DFT results

At the r2SCAN+rVV10 level, C₁₈H₂₀N₄O₈ in P-1, No. 2 shows a DOS effective mass md* of the conduction band of 9.3 mₑ, an effective density of states at the conduction band edge at 300 K of 7.1e+20 cm⁻³, an energy distance from the lowest conduction band to the next of 0.19 eV, a hole eff. mass of 18 mₑ, a density of states effective mass of holes of 12 mₑ and an effective DOS Nv (T = 300 K) of 1e+21 cm⁻³.
At the r2SCAN+rVV10 level, K2NaMgBr5 in Cmc21 shows a DOS effective mass md* of the conduction band of 0.36 mₑ, an effective density of states at the conduction band edge at 300 K of 5.4e+18 cm⁻³, an energy distance from the lowest conduction band to the next of 0.84 eV, a hole eff. mass of 10 mₑ, a density of states effective mass of holes of 13 mₑ and an effective DOS Nv (T = 300 K) of 1.1e+21 cm⁻³.
At the r2SCAN+U level, Br6 Ca1 Na1 U1 in P-31c, No. 163 shows a DOS effective mass md* of the conduction band of 3.3 mₑ, an effective density of states at the conduction band edge at 300 K of 1.5e+20 cm⁻³, an energy separation to the next conduction band of the same spin of 0.00 eV, a ΔE from CBM to opposite-spin CBM of 0.43 eV, a density of states effective mass of holes of 34 mₑ and an effective DOS Nv (T = 300 K) of 5.1e+21 cm⁻³.
At the DFT-r2SCAN level, Ga1 Li2 Na1 Sb2 in Pmc2₁, No. 26 shows a DOS effective mass md* of the conduction band of 0.80 mₑ, an effective density of states at the conduction band edge at 300 K of 1.8e+19 cm⁻³, an energy distance from the lowest conduction band to the next of 0.00 eV, a hole eff. mass of 0.42 mₑ, a density of states effective mass of holes of 1.2 mₑ and an effective DOS Nv (T = 300 K) of 3.4e+19 cm⁻³.
According to DFT-r2SCAN, Ag1 F4 Sc1 in P2₁/c, No. 14 has a DOS effective mass md* of the conduction band of 0.65 mₑ, an effective density of states at the conduction band edge at 300 K of 1.3e+19 cm⁻³, an energy distance from the lowest conduction band to the next of 1.06 eV, a hole eff. mass of 4.4 mₑ, a density of states effective mass of holes of 3.8 mₑ and an effective DOS Nv (T = 300 K) of 1.9e+20 cm⁻³.
At the r2SCAN+U level, Ce2 Na1 O6 Ta1 in P2₁/c, No. 14 shows a DOS effective mass md* of the conduction band of 2.9 mₑ, an effective density of states at the conduction band edge at 300 K of 1.2e+20 cm⁻³, an energy separation to the next conduction band of the same spin of 0.10 eV, a ΔE from CBM to opposite-spin CBM of 0.37 eV, a density of states effective mass of holes of 24 mₑ and an effective DOS Nv (T = 300 K) of 3e+21 cm⁻³.
At the DFT-r2SCAN level, BaF4 in R-3m shows a DOS effective mass md* of the conduction band of 29 mₑ, an effective density of states at the conduction band edge at 300 K of 3.9e+21 cm⁻³, a hole eff. mass of 1.1 mₑ, a density of states effective mass of holes of 13 mₑ, an effective DOS Nv (T = 300 K) of 1.1e+21 cm⁻³ and a splitting of the top two valence bands of 0.06 eV.
At the r2SCAN+rVV10 level, Na2 Nb1 Ta1 Te4 in P-6m2, No. 187 shows a DOS effective mass md* of the conduction band of 1.8 mₑ, an effective density of states at the conduction band edge at 300 K of 6e+19 cm⁻³, an energy distance from the lowest conduction band to the next of 0.49 eV, a hole eff. mass of 0.51 mₑ, a density of states effective mass of holes of 1.3 mₑ and an effective DOS Nv (T = 300 K) of 3.9e+19 cm⁻³.
At the r2SCAN+U level, stillwellite (CeSiBO₅) in P3₁, No. 144 shows a DOS effective mass md* of the conduction band of 13 mₑ, an effective density of states at the conduction band edge at 300 K of 1.2e+21 cm⁻³, an energy separation to the next conduction band of the same spin of 0.00 eV, a ΔE from CBM to opposite-spin CBM of 0.88 eV, a density of states effective mass of holes of 39 mₑ and an effective DOS Nv (T = 300 K) of 6.1e+21 cm⁻³.
According to DFT-r2SCAN, Cs2 Nb2 O7 Sr1 in C2/m, No. 12 has a DOS effective mass md* of the conduction band of 1.3 mₑ, an effective density of states at the conduction band edge at 300 K of 3.6e+19 cm⁻³, an energy distance from the lowest conduction band to the next of 0.08 eV, a hole eff. mass of 3.3 mₑ, a density of states effective mass of holes of 7.5 mₑ and an effective DOS Nv (T = 300 K) of 5.1e+20 cm⁻³.
According to DFT-r2SCAN, Bi6 O8 S1 in R-3, No. 148 has a DOS effective mass md* of the conduction band of 1.1 mₑ, an effective density of states at the conduction band edge at 300 K of 3e+19 cm⁻³, an energy distance from the lowest conduction band to the next of 0.58 eV, a hole eff. mass of 2.1 mₑ, a density of states effective mass of holes of 4.4 mₑ and an effective DOS Nv (T = 300 K) of 2.3e+20 cm⁻³.
At the r2SCAN+rVV10 level, As1 Cl6 K1 Tl2 in R-3, No. 148 shows a DOS effective mass md* of the conduction band of 2.8 mₑ, an effective density of states at the conduction band edge at 300 K of 1.2e+20 cm⁻³, an energy distance from the lowest conduction band to the next of 0.10 eV, a hole eff. mass of 3.5 mₑ, a density of states effective mass of holes of 3.2 mₑ and an effective DOS Nv (T = 300 K) of 1.5e+20 cm⁻³.